r2SCAN+rVV10 gives vacancy-ordered double perovskite rubidium hexabromoplatinate(IV) (space group Fm-3m) a formation enthalpy of -1.19 eV per atom.